Simulation summary

crystal; space group; case; method; remark; result
NaZrPO5; #15; (001) biaxial strain, ε = +1.2%; r²SCAN; doubtful; harmonic average of the effective mass of holes over crystal directions 0.883 mₑ
YPt2B2; #70; -; r²SCAN; -; average volume per atom 15.2 Å^3/atom
Co2NiCu2; C2/m; -; PET-OMat-S (machine-learned potential); without LO-TO splitting; ω_max(Γ) 268 cm⁻¹
MoWCo3; #9; -; PET-OMat-S (machine-learned potential); -; softest optical mode frequency at q = 0 (negative if unstable) 85.25 cm⁻¹
Nb2PtPd3; #25; (100) biaxial strain, ε = +0.75%; r²SCAN; -; "DOS within ~0.2 eV of EF 0.594 states/eV per atom; strain energy per atom 2.066 meV per atom; half-trace of the in-plane stress tensor (compression negative) 2.830 GPa"
AgCu2GaS4; Pmn21; -; PET-MAD-S 1.6 (machine-learned potential); -; E_form -0.43 eV per atom
RuNi2AlC; P4/mmm; -; optPBE-vdW; -; E_form -0.20 eV per atom
Ca8Co; #225; -; HSE; -; E_form 0.15 eV per atom